DFT results

Task: estimate the transition-state theory on optB88-vdW//r2SCAN+rVV10 result for the reaction Mo(PhEt)(PhEt·H)* + H2 → MoH(PhEt)* + PhEt·H2 on amorphous SiO2 with 4.1 OH per nm², carrying the product of O-H* + Mo(PhEt)2 → O-Mo(PhEt)(PhEt·H)* (1.45 nm² cell, gas at 10 Pa) (remark: not checked against measurements; a lower path may exist; one patch of a glass that a learned potential made; the precursor's own reaction is doubtful; the slab has a lower form; with estimated vibrations).
Answer: Arrhenius activation energy referenced to the adsorbed state at 250 °C 0.83 eV, decadic logarithm of the rate coefficient in s⁻¹ for reaction out of the adsorbed state at 250 °C 3.3, log10(k_−1/s⁻¹) for the reverse step at 250 °C 11.3 and log10 of the reaction probability per surface collision at 250 °C -14.8